First-principles data

Within r2SCAN, orthorhombic RaAg2SiSe4 (space group No. 23) is found to have a cell volume per atom of 27.5 Å3/atom.
rhombohedral YSbO3 (space group No. 160) was studied in HSE06, where its cell volume per atom equals 17.8 Å3/atom.
Ba2Mn2AlIn5 (space group I4/mmm) was studied in r2SCAN (remark: not the ground state), where its cell volume per atom equals 26.9 Å3/atom.
Sr2SnSb2 (space group Cmc21) was studied in PET-OMat-S (machine-learned potential), where its cell volume per atom equals 35.5 Å3/atom.
Within PET-MAD-S 1.6 (machine-learned potential), hexagonal Ca2Zn3Al (space group No. 194) is found to have a cell volume per atom of 19.9 Å3/atom.
Within r2SCAN, WRu5Al4 (space group P4/mmm) is found to have a cell volume per atom of 13.6 Å3/atom.
tetragonal Mo5B2As (space group No. 140) was studied in r2SCAN, where its cell volume per atom equals 12.8 Å3/atom.
Within PBEsol, tetragonal Sr4ZnCdGe4O2S12 (space group No. 81) is found to have a cell volume per atom of 23.0 Å3/atom.
tetragonal InAl4PSb4 (space group No. 82) was studied in PET-OMAD-S (machine-learned potential), where its cell volume per atom equals 27.9 Å3/atom.
Within PET-OMAD-S (machine-learned potential), HfWAs2 (space group Pmc21) is found to have a cell volume per atom of 17.7 Å3/atom.
Within PBEsol, RbSb2 (space group C2/m) is found to have a cell volume per atom of 39.6 Å3/atom.
Within r2SCAN+D4, monoclinic Ag3Hg2In3Te4Se4 (space group No. 3) is found to have a cell volume per atom of 30.9 Å3/atom.
Li2GeS3 (space group Imm2) was studied in HSE06, where its cell volume per atom equals 20.1 Å3/atom.
tetragonal Ta3W4 (space group No. 139) was studied in r2SCAN, where its cell volume per atom equals 16.7 Å3/atom.
Within BEEF-vdW, monoclinic NiPtO4 (space group No. 10) is found to have a cell volume per atom of 12.1 Å3/atom.
Within r2SCAN, rhombohedral BaNiCu2 (space group No. 166) is found to have a cell volume per atom of 20.6 Å3/atom.
tetragonal La2Cu3CdSn4 (space group No. 115) was studied in PET-MAD-S 1.6 (machine-learned potential), where its cell volume per atom equals 22.5 Å3/atom.
triclinic BaAu2SnSe3S (space group No. 1) was studied in PBEsol, where its cell volume per atom equals 27.5 Å3/atom.
Within r2SCAN, NaCl-type cerium monoxide is found to have a cell volume per atom of 15.3 Å3/atom.
monoclinic La3PdZn (space group No. 12) was studied in SevenNet-l3i5 (machine-learned potential), where its cell volume per atom equals 27.6 Å3/atom.
orthorhombic Mo3CAs (space group No. 63) was studied in HISS, where its cell volume per atom equals 13.2 Å3/atom.
Within HSE06, CaPb2SnS4 (space group P2/m) is found to have a cell volume per atom of 25.3 Å3/atom.
Cs2CaICl3 (space group Immm) was studied in WC, where its cell volume per atom equals 39.5 Å3/atom.
Within r2SCAN+rVV10, HfS2 (space group R-3m) is found to have a cell volume per atom of 22.8 Å3/atom.
Within MACE-MPA-0 (machine-learned potential), hexagonal Sr2Zn2GeSn (space group No. 187) is found to have a cell volume per atom of 26.9 Å3/atom.
Within MACE-MPA-0 (machine-learned potential), monoclinic Ge4Sn2STe5 (space group No. 8) (remark: doubtful) is found to have a cell volume per atom of 28.9 Å3/atom.
Within PET-OMAD-S (machine-learned potential), Cd2ZnS3 (space group Cm) is found to have a cell volume per atom of 22.7 Å3/atom.
Within MACE-MPA-0 (machine-learned potential), orthorhombic Pd6AgAlGa (space group No. 42) is found to have a cell volume per atom of 15.3 Å3/atom.
monoclinic AuAg6Zn2 (space group No. 12) was studied in PET-OMat-S (machine-learned potential), where its cell volume per atom equals 17.2 Å3/atom.
Within LDA, Mg3ZnTe4 (space group Cm) is found to have a cell volume per atom of 31.5 Å3/atom.
monoclinic SnGeSSe (space group No. 11) was studied in r2SCAN+rVV10, where its cell volume per atom equals 24.3 Å3/atom.
Within r2SCAN, monoclinic Zr8Ir5RhCo2 (space group No. 8) is found to have a cell volume per atom of 17.8 Å3/atom.